First-principles data

Calculations on HfNbO4 [Cmmm, #65] with LAK yield a density of electronic states g(E) within roughly 0.2 eV on either side of the Fermi level of 0.411 states/eV per atom. With r2SCAN, we obtain for CdCu$_2$O$_4$Sn [P$\bar{3}$m1] ((11$\bar{2}$0)-plane biaxial strain: +1.6%) an atomic volume of 14.7 Å^3/atom.